Computed values

## surface reaction SiH$_{3}$Cl_ad → SiH$_{2}$Cl_ad + H_ad on Si-terminated TaSi$_{2}$(10$\bar{1}$2) in the presence of 15.7 coadsorbed F per nm², 1.53 nm² cell
harmonic transition-state theory on optB88-vdW//rev-vdW-DF2 results
remark: the same calculation in rev-vdW-DF2 missed its lab check on clean surfaces' barriers; the surface itself rearranges; the layer rearranges into a lower form than its reference; an adsorbed state may be short-lived; it may split as it lands; the layer has a lower arrangement that the search missed; counts from the reactant's rearranged layer; the top may be too high, as its layer is in a higher form than the reactant's; the search may have missed a lower arrangement of the layer; may include a further rebuilding of the surface; the saddle is mainly another motion than the bond's breaking
log10 of the forward rate constant in s⁻¹ (200 °C): -4.5
log10 of the forward rate constant in s⁻¹ (300 °C): -1.9
log10 of the forward rate constant in s⁻¹ (400 °C): 0.0

## Nb$_{4}$N$_{3}$ in I4/mmm, zinc substitutional on niobium ($\mathrm{Zn_{Nb}}$), the lowest of the inequivalent sites, rich limits set by the pure elements or spontaneous vacancies, ignoring other compounds
PBEsol on r²SCAN geometries results
remark: not checked against measurements
solution energy (Nb-rich, Zn from bulk Zn): 2.43 eV
solution energy (N-rich, Zn from bulk Zn): 0.39 eV

## O vacancy with 2 added H atoms near the amorphous La$_{2}$O$_{3}$/amorphous HfO$_{2}$ interface, 0.5 Å into the amorphous HfO2 from interface 1
HSE06 results
remark: one site in one model; a lower structure may be missing; the passivant doesn't stay bonded at the defect; includes a wider rearrangement of the stack; its depth differs with its charge; not checked against measurements
binding energy (positive if bound) relative to 2 free H atoms (Fermi level at the VBM of amorphous La2O3): 10.17 eV

## monoclinic HfO$_{2}$, niobium substitutional on hafnium adjacent to a strontium substitutional on hafnium ($\mathrm{Nb_{Hf}}$–$\mathrm{Sr_{Hf}}$), in its lowest form at each charge
r²SCAN results
remark: the pair may not be bound; the supercell may bias an open shell's anisotropy; not checked against measurements
lowest principal value of the elastic dipole (positive if it expands the crystal) (charge -3, Fermi level at the valence band top): 16.1 eV
middle principal value of the elastic dipole (positive if it expands the crystal) (charge -3, Fermi level at the valence band top): 20.1 eV
highest principal value of the elastic dipole (positive if it expands the crystal) (charge -3, Fermi level at the valence band top): 32.1 eV